First-principles data

1. bare GaAs(110), surface As atom (bonded to 3 Ga, and to C of the adsorbate; 0.5 Å below the adsorbate-free surface's top heavy atom) beside intact adsorbed hexafluorobutadiene, coverage 0.74 per nm²: r²SCAN+rVV10 shortest As–Ga bond length 2.44 Å, distance from As to its farthest bonded Ga neighbor 2.49 Å, bond length between surface As and adsorbate C 2.00 Å